- 180° ferroelectric domain wall lying in the (31-40) plane of wurtzite AlN, kinked IDB*, kink spacing 3½ cells, migrating by kink motion: PBEsol (remark: not checked against measurements) wall energy 281 mJ/m², Peierls energy barrier for one-step translation of the whole domain wall 134.5 mJ/m², ΔP between the adjacent domains 267.3 μC/cm²
- 180° ferroelectric domain wall lying in the (11-20) plane of wurtzite Al0.833Sc0.167N, {11-20} inversion domain boundary, 240 sites, one random draw of the alloy disorder: PBEsol on r²SCAN+rVV10 geometries (remark: not checked against measurements) wall energy 246 mJ/m², mean DW migration barrier, planar wall, per step 224 mJ/m²
- the 180° domain wall on (100) in tetragonal Pb0.833Sr0.167TiO3, one random arrangement of 180 sites: PBEsol on r²SCAN+rVV10 geometries (remark: not checked against measurements) wall energy 126 mJ/m², mean DW migration barrier, planar wall, per step 61 mJ/m²
- the 180° domain wall on (100) in polar orthorhombic (Pca21) ZrO2, with the tetragonal pattern reversed and the polar layers in register, strained across the polar axis by -1.5% along a and 0% along b: LDA on r²SCAN+rVV10 geometries (remark: not checked against measurements) wall energy 203.9 mJ/m², barrier for the whole domain wall to move one step, with oxygen crossing the cation plane 39.4 mJ/m²
- 180° ferroelectric domain wall lying in the (11-20) plane of wurtzite CdS, IDB with armchair geometry: r²SCAN (remark: not checked against measurements) wall energy 121.3 mJ/m², Peierls energy barrier for one-step translation of the whole domain wall 94.1 mJ/m², ΔP between the adjacent domains 104.7 μC/cm²
- the 180° domain wall on (21-30) in wurtzite AlP, an IDB* with a kink every 2½ cells, whose step moves those kinks, at -3% biaxial strain across the polar axis: PBEsol (remark: not checked against measurements) wall energy 275.3 mJ/m², Peierls energy barrier for one-step translation of the whole domain wall 180.9 mJ/m², ΔP between the adjacent domains 197.8 μC/cm²
- (100)-oriented 180° domain wall in tetragonal PbTi0.917Zr0.083O3, 1 random config., N_sites = 180: PBEsol on r²SCAN+rVV10 geometries (remark: not checked against measurements; the walls aren't all flat) wall energy 179 mJ/m², mean DW migration barrier, planar wall, per step 102 mJ/m²
- the 180° domain wall on (010) in polar orthorhombic (Pca21) Hf0.625Zr0.375O2, with the tetragonal pattern kept and the polar layers in register, one random arrangement of 216 sites: HSE06 on r²SCAN+rVV10 geometries (remark: not checked against measurements) wall energy 325 mJ/m², mean barrier for the wall to move one step, held flat (with oxygen staying in its cation tetrahedron) 50 mJ/m²
- 180° ferroelectric domain wall lying in the (21-30) plane of wurtzite Ga0.565Sc0.435N, an IDB* broken by a kink at every 2.5 cells, which steps forward by shifting these kinks along, for one random draw of 216 sites with no configurational averaging: HSE06 on r²SCAN+rVV10 geometries (remark: not checked against measurements) wall energy 203 mJ/m²
- 180° polarization domain wall on the (100) plane of orthorhombic Hf0.75Zr0.25O2 (space group No. 29, Pca2_1), with the tetragonal pattern reversed and the polar layers in register, cations ordered with one Zr in each 12-atom cell: r²SCAN+rVV10 (remark: not checked against measurements) wall energy 250.6 mJ/m², barrier for the whole domain wall to move one step, with oxygen crossing the cation plane 50.6 mJ/m², field that removes the barrier for the whole wall to move at 0 K (with oxygen crossing the cation plane) 2.9 MV/cm, polarization change across the domain wall, with oxygen crossing the cation plane 135.1 μC/cm², dilatation normal to the domain wall -5 pm
- the 180° domain wall on (010) in polar orthorhombic (Pca21) HfO2, with the tetragonal pattern reversed and the polar layers in register, which is locally Pbca, at +1% biaxial strain across the polar axis: LDA on r²SCAN+rVV10 geometries (remark: not checked against measurements) wall energy -23.5 mJ/m², barrier for rigid one-step wall motion, O staying in its cation tetrahedron 638.0 mJ/m²
- the 180° domain wall on (110) in polar orthorhombic (Pca21) Zr0.75Hf0.25O2, a twin that exchanges a and b, by the operation (b,-a,-c), cations ordered with one Hf in each 12-atom cell: HSE06 on r²SCAN+rVV10 geometries (remark: not checked against measurements; the cell's two walls differ) wall energy 477.6 mJ/m², barrier for rigid one-step wall motion, O staying in its cation tetrahedron 66.7 mJ/m²